HSE06 ΔSCF on r2SCAN+rVV10 geometries gives an O atom (in ClMoO2; bonded to Mo) of the adsorbed product of the step O-H* + MoO2Cl2 → O-MoO2Cl* + HCl on hydroxyl-covered β-Ga$_2$O$_3$(010) slab with 5.8 terminal and 5.8 bridging OH per nm² of surface (surface coverage 0.73 nm⁻²) (remark: not checked against measurements; the product may have lower forms) a core-level O 1s binding-energy shift (relative to O bonded to Mo in gaseous MoO2Cl2) of -2.14 eV. DD-r2SCAN gives a hydrogen interstitial defect neighboring a fluorine interstitial defect in m-hafnium(IV) oxide (spin magnetic moments of 1 and 0 μB in charge states -1 and -2, respectively, metastable in charge state -2) (remark: one charge is never the lowest (negative U); the pair isn't bound at some charges; the host also self-traps holes; such values missed their lab check) a vertical emission energy if radiative (hole capture at charge -2) of 5.55 eV. ωB97X-D3(BJ) gives gaseous PtF4⁻ (doublet, anion of: platinum tetrafluoride) a Pt-F distance (center to ligand) of 1.905 Å, a smallest F-Pt-F angle of 90 degrees and a largest F-Pt-F angle of 180 degrees. DFT (LDA) gives the perovskite compound CaZrO$_3$ (single-domain (001) film, 0% biaxial epitaxial strain, Pnma, a$_{pc}$ ≤ b$_{pc}$, at 0 K and constant strain) (remark: not checked against measurements) a permittivity between fields of ±1 MV/cm (normal to the film) of 27.9, a polarization induced by 1 MV/cm (normal to the film) of 2.38 μC/cm² and an energy density stored at 1 MV/cm (normal to the film) of 1.19 J/cm³. DFT (r2SCAN) gives an O atom (bonded to 1 Ga and 3 Zn; 2.96 Å from the defect) at an O vacancy holding one H (charge -1; as H on metal; the missing O was bonded to 1 In, 1 Ga and 1 Zn; nearest metals Ga at 2.1 Å, Zn at 2.3 Å, Zn at 3.1 Å, In at 3.4 Å and Zn at 3.5 Å) in amorphous mixed oxide of indium, gallium and zinc in the atomic proportions 1:3:6 (remark: such values missed their lab check; a learned potential made the glass; it may ionize in a larger cell; metals trap two of the electrons, and in HSE06 such forms are almost never as stable as charge +1) a quadrupole coupling C_Q of ¹⁷O of -1.58 MHz and a field-gradient asymmetry η of 0.14. DFT (r2SCAN) gives a Zn atom (bonded to 4 O; 3.23 Å from the defect) at interstitial H (charge +1; as a hydroxyl; nearest metals In at 2.6 Å, In at 2.6 Å, Ga at 2.7 Å, In at 3.1 Å and Zn at 3.2 Å) in amorphous mixed oxide of indium, gallium and zinc in the atomic proportions 10:1:1 (remark: such values missed their lab check; a learned potential made the glass; the sign means little, as η is near 1) a quadrupole coupling C_Q of ⁶⁷Zn of 16.8 MHz and a field-gradient asymmetry η of 0.95. PBEsol on r2SCAN geometries gives an additional ruthenium atom in the amorphous Ru$_{50}$Ta$_{50}$ matrix (atom relaxed after insertion at the largest voids, unweighted mean over sites) (remark: not checked against measurements; a learned potential made the glass) a solution energy (against bulk Ru) of 0.34 eV and a solution energy at the easiest hop's saddle (against bulk Ru) of 1.46 eV. transition-state theory on optB88-vdW//r2SCAN+rVV10 predicts that the reaction O-H* + Ru(cymene)(chd) → O-Ru(chd)(cymene·H)* (Ru(cymene)(chd) = (1,3-cyclohexadiene)(p-cymene)ruthenium) at a full inhibitor layer of (dimethylamino)trimethylsilane (bound by SiMe3(NMe2) + H* → SiC3H9* + C2H7N; 2.8 per nm²), less one molecule per cell, on amorphous SiO$_2$ film surface with an areal OH density of 4.1/nm² (at a gas pressure of 10 Pa, in a 1.45 nm² simulation cell) (remark: not checked against measurements; one patch of a glass that a learned potential made; the slab has a lower form; with estimated vibrations) has a log10 of the rate constant of the reaction from the adsorbed state in s⁻¹ (250 °C) of -8.8. ωB97M-V//r2SCAN+rVV10 gives the reaction In* + 3 F* + 3 Ga(NMe2)3(g) → In vacancy + In(NMe2)3(g) + 3 GaF(NMe2)2(g) at a top In atom (originally bonded to 3 O and 3 F) on surface-fluorinated bixbyite In$_2$O$_3$(111) (F coverage: 3.4 atoms/nm²) (1.78 nm² surface cell) (remark: r2SCAN+rVV10 missed its lab check on which materials etch) an overall reaction energy per atom removed of 6.32 eV. rev-vdW-DF2 predicts that Al(C2H5)2Cp adsorbed on Al-terminated θ-CuAl2(001) has a zero-point energy change on adsorption of -0.05 eV, a net Bader charge on the adsorbate of -1.67 e, a work function change on adsorption (one adsorbate per 1.83 nm²) of -0.35 eV and a highest harmonic wavenumber of the adsorbate of 3084 cm-1. scalar-relativistic ωB97M-V predicts that a two-atom system of uncharged Tc and Sb in free space (lowest potential curve found, separated-atom asymptote set to zero) (remark: not checked against measurements) has an interaction energy (0.8 Å apart) of 613.6 eV, an interaction energy (0.9 Å apart) of 384.5 eV, an interaction energy (1 Å apart) of 250.2 eV, an interaction energy (1.1 Å apart) of 165.1 eV, an interaction energy (1.2 Å apart) of 109.3 eV and an interaction energy (1.3 Å apart) of 72.23 eV. PBEsol on r2SCAN+rVV10 geometries gives a (001) SrTiO$_3$/SrSnO$_3$ perovskite SL (layer thicknesses of 1 and 1 cation planes, no external stress, P1 phase, pseudocubic a ≤ b) (remark: this method missed its lab check; its symmetry isn't settled) an optical permittivity along a of 5.09, an optical permittivity along b of 5.10 and an optical permittivity along c of 5.04.